BeMg3Te4 (space group Cm), ε_[010] = -0.5%, uniaxial by PBEsol -> volume 30.1 Å³ per atom